Computed values

Calculations on AlMe2Cl adsorbed on bare α-quartz SiO2(0001), closed by siloxane bridges (coverage 0.70 per nm², intact) with r2SCAN+rVV10 (remark: not checked against measurements) yield an adsorption energy (against half a free [AlMe2Cl]2 molecule) of 0.12 eV.
With HSE06-D3//r2SCAN+rVV10, we obtain for AlMe3 adsorbed on bare Ge(111), with adatoms and rest atoms (2×2) (coverage 0.60 per nm², intact) (remark: the same calculation in r2SCAN+rVV10 missed its lab check; at best metastable, as a reacted form is lower in r2SCAN+rVV10) an adsorption energy (against half a free Al2Me6 molecule) of -0.57 eV.
With r2SCAN+rVV10, we obtain for the reaction As4(g) → As4* (adsorption of a growth species) on clean GaAs(001) beta2(2x4) (2.55 nm² cell) (remark: not checked against measurements) an adsorption energy (negative if bound) of -0.90 eV.
Calculations on the AlCl3/Cu2O(111) adsorption system with a bare substrate (coverage 0.81 per nm², intact) with HSE06-D3//r2SCAN+rVV10 (remark: not checked against measurements; distant slab atoms move, so it may depend on the cell's size; the surface is metastable, as it has a lower form) yield an adsorption energy (against half a free Al2Cl6 molecule) of -3.22 eV.